First-principles data

formula	symmetry	system	functional	result
indium telluride In4Te3	R-3m, no. 166	-	r²SCAN	electronic density of states near the Fermi level (within about 0.4 eV) 0.406 states/eV per atom
Ni3Al4 intermetallic	R-3m, no. 166	-	GGA-PBEsol	electronic density of states near the Fermi level (within about 0.4 eV) 0.588 states/eV per atom
AsIn4PSb2	Cm, no. 8	Si on the Sb site (site 2 of 2), 25% Si-doped, at a (001) biaxial strain of +3% (ordered structure's axes)	PBE+D3	electronic density of states near the Fermi level (within about 0.4 eV) 0.174 states/eV per atom
Hf2S3Sn2Te5	Pm, no. 6	-	r2SCAN+D3(BJ)	electronic density of states near the Fermi level (within about 0.4 eV) 0.254 states/eV per atom
C2GeSi7Sn2	Cm, no. 8	-	GGA-PBE	electronic density of states near the Fermi level (within about 0.4 eV) 0.195 states/eV per atom
C15 CaAl2	Fd-3m	neutral Ca vacancy, 24-atom cell	GGA-PBE	electronic density of states near the Fermi level (within about 0.4 eV) 0.539 states/eV per atom
MnFe3Co4P4	Pm	-	GGA-PBEsol	electronic density of states near the Fermi level (within about 0.4 eV) 0.659 states/eV per atom; spin polarization near E_F -42.07 %; highest spin magnetic moment among all atomic sites 2.515 Bohr magnetons; E_mix (ref. MnCoP and FeCoP, both Pnma) 2.641 meV per atom
CGe2Sn3	P3m1, no. 156	Al on the Sn site (next to 4 Ge), substitution level 1/12	optB88-vdW	electronic density of states near the Fermi level (within about 0.4 eV) 0.183 states/eV per atom